Ca3MgRh6B2 in R-3m | r2SCAN | ρ_calc: 6.78 g/cm3 | decomposition energy (negative if stable): 12 meV/atom | cohesive energy (E_coh): 4.96 eV atom⁻¹ | electronic density of states at the Fermi level N(E_F): 0.55 per eV per atom